Calculated properties

Ga2Al3As4Sb [R3m, No. 160], (11-20) surface plane, film 6.1 angstroms in thickness by PBE+D4 (remark: doubtful: it includes the strain energy of another functional's geometry) => surface energy γ 0.9 J/m²
Mo3CrN4 [P-6m2, No. 187], oxygen substituting for nitrogen (next to 6 Mo), sublattice concentration 1/16 by r²SCAN (remark: doubtful) => density of states N(E) averaged over approximately EF ± 0.4 eV 0.547 states/eV per atom
SnGeSi2O8 [Immm, No. 71], tantalum substituting for tin, sublattice concentration 1/4 by LDA (remark: doubtful: it includes the strain energy of another functional's geometry) => substitution energy E_sub -3.2 eV
Cd5S3Se2 [R3m] by SevenNet-l3i5 (machine-learned potential) => formation energy -0.6 eV per atom
W3MoS2Se6 [P3m1], I substituting for S (next to 3 Mo), 1 in 6 by PET-OMat-S+D3(BJ) (machine-learned potential) => substitution energy E_sub 1.3 eV
Be4NiSi [F-43m, No. 216] by PBEsol (remark: doubtful) => density of states N(E) averaged over approximately EF ± 0.4 eV 0.255 states/eV per atom
V2MoReS8, sheet by rev-vdW-DF2 (remark: doubtful) => density of states N(E) averaged over approximately EF ± 0.4 eV 0.303 states/eV per atom
zinc-blende aluminum nitride, selenium substituting for nitrogen, sublattice concentration 1/27 by PBEsol (remark: doubtful: it includes the strain energy of another functional's geometry) => substitution energy E_sub 5.0 eV
Ta2PdSe6 [C2/m, No. 12] by rev-vdW-DF2 => volume per atom 22 Å3/atom
ScCdInO4 [R3m, No. 160], lead substituting for indium, sublattice concentration 1/4 by HSE06 (remark: doubtful) => calculated widest band gap in the vicinity of the Fermi level 1.336 eV, total magnetic moment per cell 0.500 μB, largest local spin magnetic moment μ_spin 0.089 μB
LiBaF3 [Pm-3m], La substituting for Ba, 1 in 8 by PBE => a 4.028 angstrom, mean dopant-site bond length (CN = 12) 2.747 angstrom, atomic volume change ΔΩ/Ω0 -1.251 %
yttrium niobate [P21, No. 4], (001) surface plane, film 10.6 angstroms in thickness by PBE => ionization potential 3.5 eV
Al3GaO6 [R3, No. 146], molybdenum substituting for aluminum (site 3 of 3), sublattice concentration 1/12 by PBEsol (remark: doubtful) => largest local spin magnetic moment μ_spin 2.411 μB
TiTaO4 [I41md, No. 109] by PBE => a 6.740 angstrom, c 6.064 angstrom, density 7.059 g/cm^3, average nearest-neighbour interatomic distance 2.000 angstrom, minimum interatomic distance 1.971 angstrom
CdHgS2 [R3m], (11-20) surface, 4.1 Å film by HSE06@PBE => calculated smallest valence-to-conduction band gap at the same k-point 2.489 eV
Co2NiCu [C2/m, No. 12] by LAK => total magnetic moment per atom 1.1 μB/atom